First-principles data

crystal  case  functional  selectivity
microporous SiO2 (IZA code ATO) at 322 K under a pressure of 1.6 bar  20% xenon in krypton  VASP (rev-vdW-DF2)  20.9